Simulation summary

AlCuPt2 (#10), +1% strain applied along the [001] axis
functional: MACE-MPA-0 (machine-learned potential)
E_strain: 0.623 meV/atom
uniaxial stress (tension positive): 1.382 GPa

Cu3Al (P63/mmc), -2.25% biaxial strain in the (10-10) plane, other dimensions held
functional: PET-MAD-S 1.6 (machine-learned potential)
E_strain: 12.68 meV/atom
direction-averaged in-plane stress σ_ip (positive for tension): -7.918 GPa

C2H6N10O2 (#2), +1% (001) biaxial strain
functional: rVV10
E_strain: 0.353 meV/atom
direction-averaged in-plane stress σ_ip (positive for tension): 0.632 GPa

PbCa2Cl6 (#162), -0.75% (0001) biaxial strain
functional: PET-OMAD-S+D3(BJ) (machine-learned potential)
E_strain: 0.436 meV/atom
direction-averaged in-plane stress σ_ip (positive for tension): -0.345 GPa

tetragonal TiCaO3 perovskite, (001) biaxial strain, ε_∥ = -4.5%, ε_⊥ = 0
functional: PET-OMat-S (machine-learned potential)
E_strain: 60.38 meV/atom
direction-averaged in-plane stress σ_ip (positive for tension): -20.88 GPa

Bi2Sb2SeTe5 (#8), +4.5% shear deformation between [100] and [010]
functional: r²SCAN+D3(BJ)
E_strain: 5.735 meV/atom
shear stress component: 1.244 GPa

VTi2Te4 (#2), (001) biaxial strain, ε_∥ = +2.4%, ε_⊥ = 0
functional: CHGNet 0.3.0 (machine-learned potential)
E_strain: 4.996 meV/atom
direction-averaged in-plane stress σ_ip (positive for tension): 1.390 GPa

Cu4Sc3 (#139), +0.8% (001) biaxial strain
functional: SevenNet-0 (machine-learned potential)
E_strain: 0.400 meV/atom
direction-averaged in-plane stress σ_ip (positive for tension): 0.493 GPa

ZrBaN2 (#129), -1.5% strain applied along the [001] axis
functional: PET-OMAD-S (machine-learned potential)
E_strain: 1.317 meV/atom
uniaxial stress (tension positive): -1.610 GPa

Pt2Si3 (P63/mmc), +3% biaxial strain in the (10-10) plane, other dimensions held
functional: SevenNet-l3i5 (machine-learned potential)
E_strain: 26.61 meV/atom
direction-averaged in-plane stress σ_ip (positive for tension): 8.071 GPa

PtCo4Mn (#10), +4.5% strain applied along the [100] axis
functional: MACE-MPA-0 (machine-learned potential)
E_strain: 20.18 meV/atom
uniaxial stress (tension positive): 11.13 GPa

W6Ni7 (R-3m), +1.5% biaxial strain in the (0001) plane, other dimensions held
functional: PET-OMat-S (machine-learned potential)
E_strain: 10.37 meV/atom
direction-averaged in-plane stress σ_ip (positive for tension): 8.256 GPa

h-BN (P63/mmc), -4.5% biaxial strain in the (0001) plane
functional: r²SCAN+rVV10
E_strain: 143.5 meV/atom
direction-averaged in-plane stress σ_ip (positive for tension): -64.11 GPa

CdAs2 (I4122), +1% biaxial strain in the (110) plane
functional: WC
E_strain: 1.653 meV/atom
direction-averaged in-plane stress σ_ip (positive for tension): 1.007 GPa

In3AuAl3Ge2 (P-62m), -2.4% biaxial strain in the (10-10) plane
functional: PBEsol
remark: doubtful
E_strain: 4.648 meV/atom

TlBa2PCl2 (#187), +3% (0001) biaxial strain
functional: r²SCAN
E_strain: 10.43 meV/atom
direction-averaged in-plane stress σ_ip (positive for tension): 1.657 GPa